* In3Al3As5Sb in P3m1: r2SCAN lattice parameter a 4.225 Å, cell length c 20.72 Å
* ordered Sn0.375Ge0.4375Si0.1875 in #6: MS0 calculated HOMO-LUMO gap 0.000 eV
* TiAu4Zn3 in P4/mmm: v2-sregTM density of states within about 0.4 eV of the Fermi energy 0.486 states/eV per atom
* Ti5V7 in #164, (10-10)-oriented surface, film thickness 12.9 Å: MEAM (force field) surface energy σ 2.66 J m-2
* RuCoNi in #12: SOGGA density of states within about 0.2 eV of the Fermi energy 1.470 states/eV per atom, spin polarisation near the Fermi level -7.95 %, largest on-site spin moment 1.362 Bohr magnetons
* Mg2HgZn3S6 in #8, neutral V_S defect (next to 1 Hg, 2 Mg and 1 Zn), 36-atom host supercell: DD-r²SCANH calculated maximum gap around the Fermi energy 3.687 eV, calculated HOMO-LUMO gap 3.687 eV
* Mg2AuGaSe4 in #121, (100)-oriented surface, film thickness 14.8 Å: HSE06 surface energy σ 0.54 J m-2
* Ru3Ir in Pmmn, (100) surface, 8.5 Å film: PBEsol density of states within about 0.2 eV of the Fermi energy 1.106 states/eV per atom
* Ta2W2O11 in #166, Hf_Ta defect, on 1 of 4 sublattice sites: DD-r²SCANH calculated maximum gap around the Fermi energy 4.084 eV, calculated HOMO-LUMO gap 0.000 eV, net spin magnetic moment per cell 1 Bohr magnetons, largest on-site spin moment 0.344 Bohr magnetons
* Hf3N in P6322, Sn substituting for Hf, 1 in 18: mBEEF density of states within about 0.4 eV of the Fermi energy 0.510 states/eV per atom
* SrAg2Te2 in #139, (100)-oriented surface, film thickness 6.3 Å: PBEsol electron work function 3.78 eV
* ZnIn5Te8 in #5, neutral Zn_i defect, 28-atom cell, μ_i = μ_i(pure element): HSE06 (remark: doubtful: it includes the strain energy of another functional's geometry) defect formation enthalpy ΔH_f 0.21 eV
* ordered Sn0.25Ge0.75S0.5Te0.5 in #6, Pb_Ge defect (next to 1 S), on 1 of 12 sublattice sites: r2SCAN (remark: doubtful: it includes the strain energy of another functional's geometry) substitution energy E_sub -0.77 eV
* VFe2S4 in Pm: PET-OMat-S (machine-learned potential) ΔE_f -0.57 eV per atom
* NaBiHf2O6 in R3, N substituting for O (2-fold site), 1 in 18: MACE-MPA-0+D3(BJ) (machine-learned potential) substitution energy E_sub 4.48 eV
* TiMn2Al in #123, Co_Mn defect, on 1 of 16 sublattice sites: PBEsol lattice parameter a 4.076 Å, cell length c 3.041 Å, ⟨d⟩ from the doped site to its 8 NNs 2.525 Å, ΔV/V (per-atom volumes) -0.611 %